SiS$_2$(010) on SrTiO$_3$(100) / r2SCAN+rVV10 / work per unit area to separate the interface into two free surfaces 0.420 J/m^2 / shortest nearest-neighbor distance across the interface 2.82 Å / interface dipole (ID) -0.940 eV
rhombohedral LaAlO$_3$(0001)/hexagonal GaN(10$\bar{1}$0), fit 2 / r2SCAN+rVV10 with HSE06 band edges / valence band offset ΔE$_v$ (positive if lower in the substrate) -1.83 eV / conduction band offset ΔE$_c$ (positive if lower in the substrate) 0.215 eV